First-principles data

Ge<sub>5</sub>SSe<sub>2</sub>Te<sub>2</sub> [P1, no. 1] by hybrid DFT (HSE06) -> calculated band gap 0.4 eV
intermetallic FeCo<sub>2</sub>Ni [P4/mmm, no. 123] by MACE-MPA-0 (machine-learned potential) -> bulk modulus K 175 GPa
Pt3IrSi4 [Pm], +3% biaxial strain in the (001) plane by MACE-MPA-0 (machine-learned potential) -> E<sub>strain</sub> 21.57 meV atom⁻¹, mean in-plane stress (negative in compression) 7.072 GPa
CoPdNi2 [Pmm2], -2.4% biaxial strain in the (010) plane by DFT (PBEsol) -> magnetization M 0.8 μB per atom
MgCd2ZnS4 [P3m1] by DFT (PBEsol) -> elastic modulus C<sub>13</sub> 45.06 GPa, elastic modulus C<sub>33</sub> 108.6 GPa, elastic modulus C<sub>44</sub> 16.40 GPa, isotropic Poisson ratio (VRH) 0.359, isotropic aggregate V<sub>P</sub> 4.697 km/s, isotropic aggregate V<sub>S</sub> 2.200 km/s
TaWCN [R3m, no. 160] by LAK -> DOS within ~0.2 eV of E<sub>F</sub> 0.298 states/eV per atom, Fermi-surface average of v<sub>F</sub> 6.923 10⁵ m/s
intermetallic Ag<sub>2</sub>CoSn [P4/nmm, no. 129], +1.2% shear strain between [001] and [110] by PET-OMAD-S (machine-learned potential) -> E<sub>strain</sub> 0.278 meV atom⁻¹, shear stress 0.451 GPa
CsCdAs3O6 [R3] by r2SCAN+D3(BJ) (remark: doubtful) -> hole effective mass m<sub>h</sub>* harmonically averaged over directions 1.071 m_e
arsenic pentafluoride [I4/m, no. 87], at 1.5 GPa by PBE+D3(BJ) -> ΔV/V -8.886 %
tantalum niobium silicide (Ta<sub>2</sub>NbSi<sub>6</sub>) [C222, no. 21], -1.5% biaxial strain in the (001) plane, other dimensions held by DFT (LDA) -> calculated band gap 0.0 eV
kesterite Ag<sub>2</sub>ZnSiSe<sub>4</sub> by DFT (LDA) -> enthalpy of formation -0.3 eV per atom
Sn<sub>2</sub>Ti<sub>2</sub>SSe<sub>7</sub> [P3m1, no. 156], +2.4% uniaxial strain along [11-20] by rev-vdW-DF2 (remark: doubtful: the gap is so narrow that the bands may be crossed or inverted) -> calculated E<sub>g</sub> (direct) 0.187 eV
InGaAl2O6 [R3], +2.4% (0001) biaxial strain by GW (G0W0 from PBE) -> calculated band gap 4.3 eV
WMoS<sub>2</sub>Se<sub>2</sub>, sheet, -0.8% biaxial strain in its plane by DFT (PBEsol) -> average distance from each atom to its closest neighbor 2.429 Å, thickness t measured between outermost atomic centres 3.394 Å, smallest first-neighbour distance of sulfur 2.382 Å, longest S–neighbour distance in the first coordination sphere 2.395 Å
ordered Hf<sub>0.5</sub>Ti<sub>0.5</sub>S<sub>2</sub> [P2/m, no. 10] by hybrid DFT (HSE06) (remark: doubtful: the step to a band edge, which was taken from another method's bands, may not hold here) -> calculated E<sub>g</sub> (direct) 1.028 eV
HfZr3S8, sheet by DFT (PBE) -> enthalpy of formation -1.6 eV per atom
ordered Si<sub>0.5</sub>Ge<sub>0.5</sub> [P-6m2, no. 187] by DFT (LDA) -> calculated band gap 0.3 eV [lab value: Si0.5Ge0.5 (alloy, amorphous): optical gap 1.45 eV (film, hydrogenated a-Si,Ge:H, about 50 at.% Ge, glow discharge, Tauc plot)]
Zn2ZrTiO6 [R3] by DFT (LDA) -> hole effective mass m<sub>h</sub>* harmonically averaged over directions 1.541 m_e
MnGeS2 [C2/m] by WC -> magnetization M 0.0 μB per atom
HfSnSSe<sub>3</sub> [P3m1, no. 156], +2% biaxial strain in the (0001) plane, other dimensions held by DFT (LDA) -> average electron effective mass 0.42 m_e
rutile vanadium dioxide, +0.8% biaxial strain in the (001) plane by DFT (PBEsol) -> calculated band gap 0.0 eV [lab value: unstrained VO2 (phase not stated): optical gap 0.6 eV (semiconducting low-temperature phase, approximate, gradual absorption edge, optical absorption)]
intermetallic YCoAl<sub>9</sub> [P6<sub>3</sub>/mmc, no. 194] by DFT (PBE) -> average volume per atom 17 Å3/atom
anatase TiO2 [I41/amd], +2.4% biaxial strain in the (001) plane by GFN1-xTB (tight binding) -> calculated band gap 1.7 eV [lab value: unstrained TiO2 (anatase, I41/amd): band gap 3.2 eV]
lead mercury zinc sulfide (PbHgZn<sub>3</sub>S<sub>5</sub>) [R3m, no. 160] by DFT (LDA) (remark: doubtful: it includes the strain energy of another functional's geometry) -> enthalpy of formation -0.6 eV per atom
ZrSi<sub>5</sub>N<sub>8</sub> [Pm, no. 6] by DFT (PBEsol) -> hole effective mass m<sub>h</sub>* harmonically averaged over directions 1.213 m_e
lanthanum tantalate [P2/c, no. 13], +1% uniaxial strain along [001] by DFT (r2SCAN) -> calculated E<sub>g</sub> (direct) 4.683 eV
yttrium zirconate pyrochlore, -2.4% biaxial strain in the (001) plane, other dimensions held by DFT (r2SCAN) -> average electron effective mass 0.76 m_e
wurtzite zinc oxide [P6<sub>3</sub>mc, no. 186], at 4 GPa by HSE06@PBE -> calculated band gap 2.6 eV [lab value: ZnO (P63mc) at ambient pressure: band gap 3.2 eV (300 K)]
rock salt hafnium carbide [Fm-3m, no. 225] by DFT (PBE) -> isotropic Poisson ratio (VRH) 0.191, isotropic aggregate V<sub>P</sub> 6.214 km/s, isotropic aggregate V<sub>S</sub> 3.842 km/s, Debye temperature Θ<sub>D</sub> from the average sound velocity 543.9 K [lab value: Poisson's ratio 0.18 (298 K), Debye temperature 549 K (calorimetric, per gram-atom basis, average or preferred value, low-temperature heat capacity)]
barium indium tantalate [P4/mmm, no. 123] by PET-OMat-S (machine-learned potential) -> average volume per atom 15 Å3/atom
hafnium vanadium oxide (HfVO<sub>4</sub>) [Pc, no. 7] by SevenNet-0 (machine-learned potential) -> bulk modulus K 189 GPa
barium silver zirconium telluride (BaAg<sub>2</sub>ZrTe<sub>4</sub>) [Cmm2, no. 35], at 4 GPa by DFT (PBE) -> longest Te–neighbour distance in the first coordination sphere 2.946 Å, ΔV/V -14.07 %